DFT results

Q: What does r2SCAN meta-GGA give for LiCoGe [#129]?
A: The bulk modulus is 59 GPa.